## wurtzite AlN, B–Sc defect pair (B_Al–Sc_Al), most stable configuration of each charge state
r²SCAN results
remark: not checked against measurements
minimum principal component of the elastic dipole tensor for q = 0 (positive = expansive): -6.9 eV
intermediate eigenvalue of the elastic dipole tensor in charge state 0 (positive for lattice expansion): -3.9 eV
highest principal component of the elastic dipole tensor, P_max (charge state 0, positive for expansion of the host): -1.4 eV

## cubic Y₂O₃ (Ia3̄), Al–Si defect pair (Al_Y–Si_Y), most stable configuration of each charge state
DD-r²SCAN results
remark: not checked against measurements
lowest of the three principal elastic dipole components, charge -1, Fermi level pinned to the VBM (positive = lattice dilation): -12.8 eV
second-largest principal value of the elastic dipole tensor Pij at q = -1 with the Fermi level at the valence band edge (positive sign for expansion): -7.3 eV
largest elastic dipole eigenvalue at charge -1, Fermi energy at the valence-band maximum (positive if the lattice expands): -5.5 eV

## β-Ga₂O₃ (C2/m), Fe–Si defect pair (Fe_Ga–Si_Ga), most stable configuration of each charge state
DD-r²SCAN results
remark: the supercell may bias an open shell's anisotropy; not checked against measurements
minimum principal component of the elastic dipole tensor for q = 0 (positive = expansive): -2.1 eV
intermediate eigenvalue of the elastic dipole tensor in charge state 0 (positive for lattice expansion): 0.7 eV
highest principal component of the elastic dipole tensor, P_max (charge state 0, positive for expansion of the host): 2.6 eV

## ordered Hf₀.₅Zr₀.₅O₂ (Pc), La–H defect pair (La_Zr–Hᵢ), alloy with ordered site occupancies, energetically preferred defect structure taken separately for each charge
r²SCAN results
remark: not checked against measurements
lowest of the three principal elastic dipole components, charge -2, Fermi level pinned to the VBM (positive = lattice dilation): 13.2 eV
second-largest principal value of the elastic dipole tensor Pij at q = -2 with the Fermi level at the valence band edge (positive sign for expansion): 18.3 eV
largest elastic dipole eigenvalue at charge -2, Fermi energy at the valence-band maximum (positive if the lattice expands): 31.9 eV

## zinc-blende GaP (F4̄3m), Te–vacancy defect pair (Te_P–V_P), most stable configuration of each charge state
HSE results
remark: not checked against measurements
lowest of the three principal elastic dipole components, charge +2, Fermi level pinned to the VBM (positive = lattice dilation): 0.3 eV
second-largest principal value of the elastic dipole tensor Pij at q = +2 with the Fermi level at the valence band edge (positive sign for expansion): 9.6 eV
largest elastic dipole eigenvalue at charge +2, Fermi energy at the valence-band maximum (positive if the lattice expands): 10.3 eV

## alpha-Al₂O₃ (R3̄c), Ge–La defect pair (Ge_Al–La_Al), most stable configuration of each charge state
r²SCAN results
remark: not checked against measurements
lowest of the three principal elastic dipole components, charge -1, Fermi level pinned to the VBM (positive = lattice dilation): 22.9 eV
second-largest principal value of the elastic dipole tensor Pij at q = -1 with the Fermi level at the valence band edge (positive sign for expansion): 57.2 eV
largest elastic dipole eigenvalue at charge -1, Fermi energy at the valence-band maximum (positive if the lattice expands): 61.8 eV

## beta-Si3N4 (P63/m), C on Si's site next to Hf on Si's site, in its lowest form at each charge
DD-r²SCAN results
remark: the supercell may bias an open shell's anisotropy; not checked against measurements
lowest of the three principal elastic dipole components, charge +1, Fermi level pinned to the VBM (positive = lattice dilation): 1.5 eV
second-largest principal value of the elastic dipole tensor Pij at q = +1 with the Fermi level at the valence band edge (positive sign for expansion): 4.6 eV
largest elastic dipole eigenvalue at charge +1, Fermi energy at the valence-band maximum (positive if the lattice expands): 27.6 eV

## zinc-blende InP (F-43m), Cd on In's site next to P on In's site, in its lowest form at each charge
r²SCAN results
lowest of the three principal elastic dipole components, charge +1, Fermi level pinned to the VBM (positive = lattice dilation): -7.1 eV
second-largest principal value of the elastic dipole tensor Pij at q = +1 with the Fermi level at the valence band edge (positive sign for expansion): -6.7 eV
largest elastic dipole eigenvalue at charge +1, Fermi energy at the valence-band maximum (positive if the lattice expands): -6.3 eV

## 4H-SiC (P6₃mc), Mg–Mg defect pair (Mg_Si–Mg_Si), most stable configuration of each charge state
DD-r²SCAN results
remark: the spin is unsure; not checked against measurements
minimum principal component of the elastic dipole tensor for q = 0 (positive = expansive): 17.5 eV
intermediate eigenvalue of the elastic dipole tensor in charge state 0 (positive for lattice expansion): 22.3 eV
highest principal component of the elastic dipole tensor, P_max (charge state 0, positive for expansion of the host): 26.2 eV

## hexagonal La2O3 (P-3m1), Hf on La's site next to Hf on La's site, in its lowest form at each charge
HSEsol results
remark: depends on the cell's size; not checked against measurements
lowest of the three principal elastic dipole components, charge +2, Fermi level pinned to the VBM (positive = lattice dilation): -14.8 eV
second-largest principal value of the elastic dipole tensor Pij at q = +2 with the Fermi level at the valence band edge (positive sign for expansion): -12.5 eV
largest elastic dipole eigenvalue at charge +2, Fermi energy at the valence-band maximum (positive if the lattice expands): 2.0 eV

## diamond-cubic Ge, In–S defect pair (In_Ge–S_Ge), most stable configuration of each charge state
r²SCAN results
minimum principal component of the elastic dipole tensor for q = 0 (positive = expansive): 2.3 eV
intermediate eigenvalue of the elastic dipole tensor in charge state 0 (positive for lattice expansion): 8.9 eV
highest principal component of the elastic dipole tensor, P_max (charge state 0, positive for expansion of the host): 8.9 eV

## zinc-blende ZnSe (F-43m), Cl on Se's site next to In on Zn's site, in its lowest form at each charge
DD-r²SCAN results
remark: the pair may not be bound; not checked against measurements
lowest of the three principal elastic dipole components, charge +2, Fermi level pinned to the VBM (positive = lattice dilation): 8.7 eV
second-largest principal value of the elastic dipole tensor Pij at q = +2 with the Fermi level at the valence band edge (positive sign for expansion): 9.6 eV
largest elastic dipole eigenvalue at charge +2, Fermi energy at the valence-band maximum (positive if the lattice expands): 9.6 eV

## wurtzite GaN, Ca–P defect pair (Ca_Ga–P_N), most stable configuration of each charge state
DD-r²SCAN results
remark: the pair may not be bound; not checked against measurements
lowest of the three principal elastic dipole components, charge -1, Fermi level pinned to the VBM (positive = lattice dilation): 26.2 eV
second-largest principal value of the elastic dipole tensor Pij at q = -1 with the Fermi level at the valence band edge (positive sign for expansion): 34.3 eV
largest elastic dipole eigenvalue at charge -1, Fermi energy at the valence-band maximum (positive if the lattice expands): 34.3 eV

## rock-salt TiN (Fm3̄m), vanadium replacing Ti next to the Ti vacancy, minimum-energy geometry along the jump path
r²SCAN results
remark: a rival form or path lies close; not checked against measurements
lowest eigenvalue of the elastic dipole tensor (positive for lattice expansion): -8.0 eV
second-largest principal component of the elastic dipole tensor (positive if the defect expands the lattice): -7.0 eV
P1 (elastic dipole principal values ordered P1 ≥ P2 ≥ P3, positive for dilatation of the crystal): -7.0 eV

## N2 O1 Si2 (Cmc2₁), C–H defect pair (C_N–Hᵢ), most stable configuration of each charge state
r²SCAN results
remark: not checked against measurements
minimum principal component of the elastic dipole tensor for q = 0 (positive = expansive): -0.2 eV
intermediate eigenvalue of the elastic dipole tensor in charge state 0 (positive for lattice expansion): 2.3 eV
highest principal component of the elastic dipole tensor, P_max (charge state 0, positive for expansion of the host): 4.3 eV

## baddeleyite-type HfO₂, In–H defect pair (In_Hf–Hᵢ), most stable configuration of each charge state
HSEsol results
remark: the supercell may bias an open shell's anisotropy; not checked against measurements
lowest of the three principal elastic dipole components, charge +1, Fermi level pinned to the VBM (positive = lattice dilation): 1.5 eV
second-largest principal value of the elastic dipole tensor Pij at q = +1 with the Fermi level at the valence band edge (positive sign for expansion): 8.4 eV
largest elastic dipole eigenvalue at charge +1, Fermi energy at the valence-band maximum (positive if the lattice expands): 9.0 eV

## zinc-blende AlAs (F-43m), O on As's site next to a vacancy of Al, in its lowest form at each charge
r²SCAN results
remark: not checked against measurements
lowest of the three principal elastic dipole components, charge -1, Fermi level pinned to the VBM (positive = lattice dilation): -22.3 eV
second-largest principal value of the elastic dipole tensor Pij at q = -1 with the Fermi level at the valence band edge (positive sign for expansion): -16.9 eV
largest elastic dipole eigenvalue at charge -1, Fermi energy at the valence-band maximum (positive if the lattice expands): -6.8 eV

## wurtzite BeO (P63mc), Zn on Be's site next to a vacancy of Be, in the lowest form on its migration path
r²SCAN results
remark: a rival form or path lies close; not checked against measurements
lowest of the three principal elastic dipole components, charge -2, Fermi level pinned to the VBM (positive = lattice dilation): 8.7 eV
second-largest principal value of the elastic dipole tensor Pij at q = -2 with the Fermi level at the valence band edge (positive sign for expansion): 23.9 eV
largest elastic dipole eigenvalue at charge -2, Fermi energy at the valence-band maximum (positive if the lattice expands): 24.8 eV

## cuprite (Cu₂O), Zn–H defect pair (Zn_Cu–Hᵢ), most stable configuration of each charge state
r²SCAN results
remark: the supercell may bias an open shell's anisotropy; not checked against measurements
lowest of the three principal elastic dipole components, charge -1, Fermi level pinned to the VBM (positive = lattice dilation): -8.1 eV
second-largest principal value of the elastic dipole tensor Pij at q = -1 with the Fermi level at the valence band edge (positive sign for expansion): -6.0 eV
largest elastic dipole eigenvalue at charge -1, Fermi energy at the valence-band maximum (positive if the lattice expands): -3.4 eV

## sphalerite ZnTe, vacancy–vacancy defect pair (V_Te–V_Zn), most stable configuration of each charge state
HSE results
remark: not checked against measurements
lowest of the three principal elastic dipole components, charge -2, Fermi level pinned to the VBM (positive = lattice dilation): -13.5 eV
second-largest principal value of the elastic dipole tensor Pij at q = -2 with the Fermi level at the valence band edge (positive sign for expansion): -7.7 eV
largest elastic dipole eigenvalue at charge -2, Fermi energy at the valence-band maximum (positive if the lattice expands): -6.3 eV

## c-Si, As–Pt defect pair (As_Si–Pt_Si), most stable configuration of each charge state
HSE results
minimum principal component of the elastic dipole tensor for q = 0 (positive = expansive): -8.1 eV
intermediate eigenvalue of the elastic dipole tensor in charge state 0 (positive for lattice expansion): -0.6 eV
highest principal component of the elastic dipole tensor, P_max (charge state 0, positive for expansion of the host): 9.3 eV

## Hf1 O4 Si1 (I4₁/amd), Co replacing Hf, most stable configuration of each charge state
r²SCAN results
remark: the supercell may bias an open shell's anisotropy; not checked against measurements
lowest of the three principal elastic dipole components, charge -2, Fermi level pinned to the VBM (positive = lattice dilation): 1.8 eV
second-largest principal value of the elastic dipole tensor Pij at q = -2 with the Fermi level at the valence band edge (positive sign for expansion): 3.1 eV
largest elastic dipole eigenvalue at charge -2, Fermi energy at the valence-band maximum (positive if the lattice expands): 9.5 eV

## rutile SnO₂, S–vacancy defect pair (S_O–V_O), minimum-energy geometry along the jump path
GGA-PBEsol results
remark: a rival form or path lies close; not checked against measurements
lowest of the three principal elastic dipole components, charge +2, Fermi level pinned to the VBM (positive = lattice dilation): 9.6 eV
second-largest principal value of the elastic dipole tensor Pij at q = +2 with the Fermi level at the valence band edge (positive sign for expansion): 13.1 eV
largest elastic dipole eigenvalue at charge +2, Fermi energy at the valence-band maximum (positive if the lattice expands): 20.8 eV

## cubic BAs, Ge–vacancy defect pair (Ge_B–V_B), minimum-energy geometry along the jump path
GGA-PBEsol results
remark: not checked against measurements
lowest of the three principal elastic dipole components, charge -2, Fermi level pinned to the VBM (positive = lattice dilation): 8.5 eV
second-largest principal value of the elastic dipole tensor Pij at q = -2 with the Fermi level at the valence band edge (positive sign for expansion): 11.0 eV
largest elastic dipole eigenvalue at charge -2, Fermi energy at the valence-band maximum (positive if the lattice expands): 12.0 eV